DFT results

compound; space group; method; result
Ba₂EuPuO₆; P2₁/c, #14; r²SCAN; conduction-band effective mass 24.00 m₀
KNaMnH9; Pnma; r²SCAN; E(VB) − E(VB−1) 0.00 eV
LaMnNi3Al; P-6m2; r²SCAN; "unscreened Drude plasma energy 4.10 eV; lowest of the three principal unscreened plasma energies 3.17 eV; energy of the lowest-lying plasmon 12.52 eV; plasmonic figure of merit −ε′/ε″ at 633 nm 0.14; fraction of incident sunlight absorbed by an opaque specimen 41 %; VLT (10 nm film) 27 %"
RbLiTiO3; Cmcm; r²SCAN; "principal EFG component Vzz at the Rb site 8.75 ×10²¹ V/m²; Rb quadrupolar asymmetry parameter ηQ 0.07; magnitude of e²qQ/h at the Rb site 28.2 MHz; highest ν_NQR(Rb) 14.1 MHz; principal EFG component Vzz at the Li site 0.053 ×10²¹ V/m²; Li quadrupolar asymmetry parameter ηQ 0.85"